Simulation summary

Formula & Space group & Case & Method & Result \\
\hline
TaNb₂W₂ intermetallic & Cmcm & (010) slab & r2SCAN & r2SCAN molecular adsorption energy of H₂ -0.23 eV \\
Nb₂Fe₃Al intermetallic & P6₃/mmc & (101̄0) slab & r2SCAN & surface energy σ 2.62 J m⁻² \\
copper molybdenum oxide (Cu₂MoO₅) & C2/m & - & HSE06 & calculated band-gap energy 3.07 eV \\
ScZr4Se8 & R-3m & - & r2SCAN & volumetric mass density 5.51 g cm⁻³; decomposition energy (negative if stable) 2 meV/atom; cohesive energy 5.27 eV atom⁻¹; DOS at the Fermi level 0.38 per eV per atom \\